Calculated properties

SiGe (F-43m) with P replacing 1.56% of the Si atoms (3.7×10²⁰ cm⁻³), atomically ordered alloy, neutral dopants on a regular lattice, r2SCAN cell of the dopant-free crystal, SOC off by r2SCAN meta-GGA (remark: not checked against measurements) -> free electrons per dopant 1
P63mc phase of ZnO incorporating 1.2×10²¹ La atoms per cm³ in place of 2.78% of its Zn atoms, neutral dopants in a periodic supercell, undoped r2SCAN lattice parameters, without SOC by HSE06 on r2SCAN geometries (remark: not checked against measurements) -> free electrons per dopant 1, theoretical band gap of the pristine host 2.514 eV
P63mc phase of ZnO incorporating 2.6×10²¹ La atoms per cm³ in place of 6.25% of its Zn atoms, neutral dopants in a periodic supercell, undoped r2SCAN lattice parameters, without SOC by HSE06 on r2SCAN geometries (remark: not checked against measurements) -> free electrons per dopant 1, theoretical band gap of the pristine host 2.514 eV
3C-SiC (F-43m) with Sb on 3.12% of the Si sites (1.5×10²¹ cm⁻³), periodic array of neutral dopants, at the undoped r2SCAN lattice, no spin-orbit coupling by TASK on r2SCAN geometries (remark: not checked against measurements) -> free electrons per dopant 1
Si₃Ge:P (host space group P-4m2, [P] = 2.5×10²⁰ cm⁻³, 0.694% of Si sites), ordered alloy, periodic array of neutral dopants, site beside 4 Si, at the undoped r2SCAN lattice, site symmetry -42m, no spin-orbit coupling by r2SCAN meta-GGA (remark: not checked against measurements; another form is close in energy, and other methods may prefer it) -> free electrons per dopant 1
antimony-doped 4H-SiC (P6_3mc) with [Sb_Si] = 3.8×10²⁰ cm⁻³ (0.781% of that sublattice), ordered array of neutral impurities on hexagonal (h) sites, 4 nearest-neighbor C, pure host's r2SCAN lattice, local symmetry 3m, spin-orbit coupling neglected by LAK on r2SCAN geometries (remark: not checked against measurements; another form is close in energy, and other methods may prefer it) -> free electrons per dopant 1
SnO₂ (P42/mnm) doped on the O site at an atomic ratio Cl/(Cl+O) of 2.08% (1.1×10²¹ cm⁻³), periodic doping, neutral dopants in a C2v configuration, cell held at the pristine r2SCAN size and shape, no spin-orbit interaction by TASK on r2SCAN geometries (remark: not checked against measurements; another form is close in energy, and other methods may prefer it) -> free electrons per dopant 1
F-43m InAs with [Se_As] = 1.1×10²¹ cm⁻³ (6.25% of As sites), non-SOC calculation, ordered array of charge-neutral dopants, undoped r2SCAN+rVV10 cell parameters by HSE06 on r2SCAN geometries (remark: not checked against measurements) -> free electrons per dopant 1, theoretical band gap of the pristine host 0.377 eV
zirconium-doped P6₃mc ZnO with 2.08% substitution on the zinc sublattice (8.8×10²⁰ dopant atoms/cm³), neutral dopants in a periodic supercell, undoped r2SCAN lattice parameters, without SOC by LAK on r2SCAN geometries (remark: not checked against measurements) -> free electrons per dopant 2
Ge:Bi (Fd-3m, [Bi] = 6.8×10²⁰ cm⁻³, 1.56% of Ge sites), neutral dopants in a periodic supercell, undoped r2SCAN lattice parameters, without SOC, CBM taken at L by r2SCAN meta-GGA (remark: not checked against measurements) -> free electrons per dopant 1
niobium-doped SnO₂ (P42/mnm) with [Nb_Sn] = 5.7×10²⁰ cm⁻³ (2.08% of that sublattice), neutral dopants in a periodic supercell, undoped r2SCAN lattice parameters, without SOC by TASK on r2SCAN geometries (remark: not checked against measurements; one dopant per cell can't show mixed charge states; dopant states pin the Fermi level, so the carrier count is an estimate) -> free electrons per dopant 0.70
Fd-3m silicon host with bismuth impurities at 3.12% occupancy of the Si site (1.5×10²¹ cm⁻³), neutral dopants in a periodic supercell, undoped r2SCAN lattice parameters, without SOC by HSE06 on r2SCAN geometries (remark: not checked against measurements) -> free electrons per dopant 1, theoretical band gap of the pristine host 1.142 eV
β-Ga₂O₃ (C2/m) containing Ge_Ga defects at 9.5×10²⁰ cm⁻³ (2.5% of all Ga sites), periodically repeated neutral dopants, site with 4 O neighbors and point symmetry m, r2SCAN lattice constants of the pristine host, no SOC by HSE06 on r2SCAN geometries (remark: not checked against measurements; another form is close in energy, and other methods may prefer it) -> free electrons per dopant 1
Bi-doped 3C-SiC (F-43m) with 6.25% of the C sites substituted (3.0×10²¹ cm⁻³), neutral dopants in a periodic supercell, undoped r2SCAN lattice parameters, without SOC by LAK on r2SCAN geometries (remark: not checked against measurements; one dopant per cell can't show mixed charge states) -> free electrons per dopant 1
fluorine-doped R3m InGaZnO₄ with a dopant concentration of 3.1×10²¹ cm⁻³ (6.25% of the oxygen sites), crystal with Ga and Zn in separate layers, periodic array of neutral dopants, site beside 1 Ga and 3 Zn, at the undoped r2SCAN lattice, site symmetry 3m, no spin-orbit coupling by TASK on r2SCAN geometries (remark: not checked against measurements; another form is close in energy, and other methods may prefer it) -> free electrons per dopant 1
ZnO (P63mc) with H on 6.25% of the O sites (2.6×10²¹ cm⁻³), periodic array of neutral dopants, at the undoped r2SCAN lattice, site symmetry 3m, no spin-orbit coupling by HSE06 on r2SCAN geometries (remark: not checked against measurements; another form is close in energy, and other methods may prefer it) -> free electrons per dopant 1
GaAs (F-43m) with Ge replacing 3.12% of the Ga atoms (6.9×10²⁰ cm⁻³), neutral dopants in a periodic supercell, undoped r2SCAN lattice parameters, without SOC by HSE06 on r2SCAN geometries (remark: not checked against measurements; one dopant per cell can't show mixed charge states) -> free electrons per dopant 1
Fd-3m germanium host with antimony impurities at 3.12% occupancy of the Ge site (1.4×10²¹ cm⁻³), neutral dopants in a periodic supercell, undoped r2SCAN lattice parameters, without SOC, CBM taken at L by TASK on r2SCAN geometries (remark: not checked against measurements) -> free electrons per dopant 1
chlorine-doped SnO₂ (P42/mnm) with [Cl_O] = 5.7×10²⁰ cm⁻³ (1.04% of that sublattice), periodic doping, neutral dopants in a C2v configuration, cell held at the pristine r2SCAN size and shape, no spin-orbit interaction by LAK on r2SCAN geometries (remark: not checked against measurements; another form is close in energy, and other methods may prefer it) -> free electrons per dopant 1
Zr-substituted R3m InGaZnO₄ (In-site fraction 6.25%, dopant density 7.7×10²⁰ cm⁻³), crystalline, Ga and Zn in distinct layers, ordered neutral dopants, lattice constants fixed at pristine r2SCAN values, SOC neglected by TASK on r2SCAN geometries (remark: not checked against measurements) -> free electrons per dopant 1
C2/m β-Ga₂O₃ with 4.17% Hf-for-Ga substitution (1.6×10²¹ dopants per cm³), periodically repeated neutral dopants, site with 6 O neighbors and point symmetry m, r2SCAN lattice constants of the pristine host, no SOC by r2SCAN meta-GGA (remark: not checked against measurements) -> free electrons per dopant 1
H-substituted R3m InGaZnO₄ (O-site fraction 1.56%, dopant density 7.7×10²⁰ cm⁻³), crystal with Ga and Zn in separate layers, periodic array of neutral dopants, site beside 1 Ga and 3 Zn, at the undoped r2SCAN lattice, no spin-orbit coupling by TASK on r2SCAN geometries (remark: not checked against measurements) -> free electrons per dopant 1
P63mc phase of ZnO incorporating 2.6×10²¹ Lu atoms per cm³ in place of 6.25% of its Zn atoms, neutral dopants in a periodic supercell, undoped r2SCAN lattice parameters, without SOC by LAK on r2SCAN geometries (remark: not checked against measurements) -> free electrons per dopant 1
As-doped 4H-SiC (P6₃mc, 1.0×10²¹ cm⁻³, 2.08% of C sites substituted), ordered array of neutral impurities on hexagonal (h) sites, 4 nearest-neighbor Si, pure host's r2SCAN lattice, local symmetry 3m, spin-orbit coupling neglected by LAK on r2SCAN geometries (remark: not checked against measurements; another form is close in energy, and other methods may prefer it) -> free electrons per dopant 1
Si:As (Fd-3m, [As] = 3.9×10²⁰ cm⁻³, 0.781% of Si sites), neutral dopants in a periodic supercell, undoped r2SCAN lattice parameters, without SOC by r2SCAN meta-GGA (remark: not checked against measurements) -> free electrons per dopant 1
zirconium-doped R3m InGaZnO₄ with a dopant concentration of 3.1×10²¹ cm⁻³ (25% of the gallium sites), crystalline, Ga and Zn in distinct layers, ordered neutral dopants, lattice constants fixed at pristine r2SCAN values, SOC neglected by TASK on r2SCAN geometries (remark: not checked against measurements) -> free electrons per dopant 1
In2O3 (Ia-3) with Ti on 6.25% of the In sites (1.9×10²¹ cm⁻³), periodic array of neutral dopants, site beside 6 O, at the undoped r2SCAN lattice, site symmetry 2, no spin-orbit coupling by TASK on r2SCAN geometries (remark: not checked against measurements; another form is close in energy, and other methods may prefer it; one dopant per cell can't show mixed charge states; dopant states pin the Fermi level, so the carrier count is an estimate) -> free electrons per dopant 0.80
P63mc phase of GaN incorporating 2.7×10²¹ O atoms per cm³ in place of 6.25% of its N atoms, neutral dopants in a periodic supercell, undoped r2SCAN lattice parameters, without SOC by TASK on r2SCAN geometries (remark: not checked against measurements) -> free electrons per dopant 1
InGaZnO4 (R3m) with Zr on 25% of the In sites (3.1×10²¹ cm⁻³), crystal with Ga and Zn in separate layers, periodic array of neutral dopants, at the undoped r2SCAN lattice, no spin-orbit coupling by LAK on r2SCAN geometries (remark: not checked against measurements) -> free electrons per dopant 1
In2O3 (Ia-3) with Sb on 3.12% of the In sites (9.5×10²⁰ cm⁻³), periodic array of neutral dopants, site beside 6 O, at the undoped r2SCAN lattice, site symmetry -3, no spin-orbit coupling by r2SCAN meta-GGA (remark: not checked against measurements; another form is close in energy, and other methods may prefer it; one dopant per cell can't show mixed charge states) -> free electrons per dopant 2
F-43m GaAs with [Te_As] = 1.4×10²¹ cm⁻³ (6.25% of As sites), neutral dopants in a periodic supercell, undoped r2SCAN lattice parameters, without SOC by TASK on r2SCAN geometries (remark: not checked against measurements) -> free electrons per dopant 1
P63mc phase of ZnO incorporating 1.2×10²¹ Ga atoms per cm³ in place of 2.78% of its Zn atoms, neutral dopants in a periodic supercell, undoped r2SCAN lattice parameters, without SOC by TASK on r2SCAN geometries (remark: not checked against measurements) -> free electrons per dopant 1